Computed values

- Sr₃Zn₆Al₃Si₂Ge in C2: vdW-DF-cx (remark: doubtful: it includes the strain energy of another functional's geometry) E_mix (ref. SrZn₂AlSi and SrZn₂AlGe, both Imm2) 0.604 meV per atom